Simulation summary

Crystal & Space group & System & Theory & Remark & Result \\
\hline
diamond cubic Si & Fd-3m & Pt on Si's site next to Sn on Si's site, net spin 0 μB at charge +2 and 1 μB at charge +1 & r2SCAN & one charge would lose its carrier to a band; such barriers missed their lab check, and real ones can be far lower & Marcus electron-capture barrier, q = +2 1.63 eV; classical hole trapping barrier from configuration-coordinate potential energy curves, defect charge +1 before capture 0.07 eV; nonradiative hole capture barrier in the Marcus approximation, charge state +1 before capture 0.07 eV \\
baddeleyite-type HfO2 & - & point defect Ta(i), spin magnetic moments of 0 and 1 μB in charge states +3 and +2, respectively & DD-r2SCAN & the spin is unsure; a lower electronic state was found; the host also self-traps holes; such barriers missed their lab check, and real ones can be far lower & nonradiative hole capture barrier in the Marcus approximation, charge state +2 before capture 1.97 eV \\